Simulation summary

compound, symmetry, case, method, remark, result
orthorhombic AuSrP, Pmmm, "substitutional Te impurity at the P site (Te_P), 25% Te doping", HSE06 hybrid DFT, -, DOS within ~0.4 eV of EF 0.222 states/eV per atom
PtCu3Zn4, Pmma, "neutral C interstitial, 32-atom cell", r2SCAN meta-GGA, -, DOS within ~0.4 eV of EF 0.267 states/eV per atom
monoclinic Ti3B4, C2/m, "substitutional Cl impurity at the B site (Cl_B) (9-fold site), 1 out of 20", r2SCAN meta-GGA, -, DOS within ~0.4 eV of EF 0.309 states/eV per atom
tetragonal Al4Cu15Ag, P4/mmm, "substitutional Cd impurity at the Al site (Cd_Al) (site 1 of 2), 12.5% Cd doping", GGA-PBEsol, -, DOS within ~0.4 eV of EF 0.297 states/eV per atom
HfZrNbVN4, P1, -, r2SCAN+rVV10, -, DOS within ~0.4 eV of EF 0.248 states/eV per atom
tetragonal Sc5Sb4Se, I4/m, -, HISS, -, DOS within ~0.4 eV of EF 0.231 states/eV per atom
rhombohedral FeMn3Si4, R3, "neutral Si vacancy (V_Si) (next to 1 Fe, 6 Mn and 6 Si), 32-atom simulation cell", r2SCAN meta-GGA, -, DOS within ~0.4 eV of EF 0.408 states/eV per atom; spin polarization P close to the Fermi level -39.32 %; net μ_spin per cell 32.72 Bohr magnetons; max. atomic spin moment ms 2.707 Bohr magnetons
trigonal AlZr3CN, P-3m1, "substitutional Hf impurity at the Zr site (Hf_Zr) (next to 3 C), 1 out of 18", GGA-PBEsol, -, DOS within ~0.4 eV of EF 0.382 states/eV per atom
tetragonal AlAgAu2Te4, I-42m, -, HSE06 hybrid DFT, -, DOS within ~0.4 eV of EF 0.485 states/eV per atom
monoclinic SnIn7La4Ca2Sr2, Cm, middle impurity pair, r2SCAN+SOC, -, DOS within ~0.4 eV of EF 0.604 states/eV per atom
hexagonal Rh3Ir3Pu2B4, P6/mmm, "neutral Ir on the Rh site (Ir_Rh), 24-atom simulation cell", DFT-LDA, -, DOS within ~0.4 eV of EF 1.127 states/eV per atom; spin polarization P close to the Fermi level 75.10 %; net μ_spin per cell 20.76 Bohr magnetons; max. atomic spin moment ms 4.784 Bohr magnetons
orthorhombic Cu2GeS3, Imm2, "substitutional Zn impurity at the Ge site (Zn_Ge), 1 out of 5", HSE06 hybrid DFT, -, DOS within ~0.4 eV of EF 0.184 states/eV per atom
triclinic LaBa3O4, P-1, "substitutional S impurity at the O site (S_O) (next to 4 Ba and 2 La), 1 out of 16", HSE06 hybrid DFT, -, DOS within ~0.4 eV of EF 0.214 states/eV per atom
SrInBi2, P4/mmm, "neutral In interstitial, 32-atom cell", r2SCAN+D4, -, DOS within ~0.4 eV of EF 0.429 states/eV per atom
MoRuIrO6, P3m1, -, r2SCAN meta-GGA, -, DOS within ~0.4 eV of EF 0.264 states/eV per atom; spin polarization P close to the Fermi level 1.52 %; max. atomic spin moment ms 1.372 Bohr magnetons
Co4Pt5Cu, P4/mmm, "Fe substituting for Co (site 2 of 2), 25% Fe", HSE06 hybrid DFT, doubtful: the cell isn't fully relaxed, DOS within ~0.4 eV of EF 0.305 states/eV per atom; spin polarization P close to the Fermi level -30.86 %; net μ_spin per cell 12.08 Bohr magnetons; max. atomic spin moment ms 3.691 Bohr magnetons
SrNi2Sb2, P4/nmm, -, HSE06 hybrid DFT, -, DOS within ~0.4 eV of EF 0.441 states/eV per atom
Y3PtPd2In3, P31m, "neutral Pd vacancy, 27-atom cell", r2SCAN+SOC, -, DOS within ~0.4 eV of EF 0.635 states/eV per atom
orthorhombic Cu4AgTi3, Pmm2, "neutral Cu on the Ag site (Cu_Ag), 32-atom simulation cell", N12, -, DOS within ~0.4 eV of EF 0.892 states/eV per atom
orthorhombic TiWNb2Si4, Pmm2, "substitutional Mo impurity at the W site (Mo_W), 1 out of 4", r2SCAN meta-GGA, -, DOS within ~0.4 eV of EF 0.484 states/eV per atom
rhombohedral GdBaO3, R-3c, "neutral Gd vacancy (V_Gd), 30-atom simulation cell", r2SCAN meta-GGA, -, DOS within ~0.4 eV of EF 0.437 states/eV per atom; spin polarization P close to the Fermi level 93.70 %; net μ_spin per cell 26 Bohr magnetons; max. atomic spin moment ms 6.565 Bohr magnetons
trigonal Ti5ZrC6, P-3m1, -, HSEsol, -, DOS within ~0.4 eV of EF 0.107 states/eV per atom
rhombohedral Ga3Co3Ge, R-3m, "neutral Ge vacancy (V_Ge), 28-atom simulation cell", GGA-PBEsol, -, DOS within ~0.4 eV of EF 0.580 states/eV per atom; spin polarization P close to the Fermi level 2.24 %; net μ_spin per cell 3.519 Bohr magnetons; max. atomic spin moment ms 0.317 Bohr magnetons
rhombohedral BiCoLa3, R-3m, "substitutional Ru impurity at the Co site (Ru_Co), 1 out of 7", vdW-DF3-opt1, -, DOS within ~0.4 eV of EF 0.907 states/eV per atom
tetragonal Mo2SrSi2C, P4/mmm, -, HSE03, -, DOS within ~0.4 eV of EF 0.314 states/eV per atom
monoclinic Ag4Au3Mg2, C2/m, -, HSE06 hybrid DFT, -, DOS within ~0.4 eV of EF 0.234 states/eV per atom
tetragonal UGeTe, I4/mmm, "substitutional Nb impurity at the U site (Nb_U), 10% Nb doping", GGA-PBEsol, -, DOS within ~0.4 eV of EF 1.891 states/eV per atom; spin polarization P close to the Fermi level 71.83 %; net μ_spin per cell 16.79 Bohr magnetons; max. atomic spin moment ms 1.709 Bohr magnetons
tetragonal BiPt12Mg3, P4/mmm, "neutral Pt vacancy (V_Pt) (site 5 of 5), 32-atom simulation cell", r2SCAN+D3(BJ)+SOC, -, DOS within ~0.4 eV of EF 0.653 states/eV per atom
tetragonal Sn4AgIr3Sr2, P-4m2, "neutral Ir on the Sn site (Ir_Sn) (site 2 of 3), 30-atom simulation cell", HSE06 hybrid DFT, -, DOS within ~0.4 eV of EF 0.510 states/eV per atom
Mg4Au3Ga, P4/mmm, "neutral Mg vacancy (8-fold site), 32-atom cell", GGA-PBEsol, doubtful, DOS within ~0.4 eV of EF 0.291 states/eV per atom
rhombohedral Zr5C3N2, R-3m, -, r2SCAN+SOC, -, DOS within ~0.4 eV of EF 0.219 states/eV per atom
Y2Sn3Sb, I41/amd, "In substituting for Sn (12-fold site), 1 in 12", OFR2, -, DOS within ~0.4 eV of EF 0.403 states/eV per atom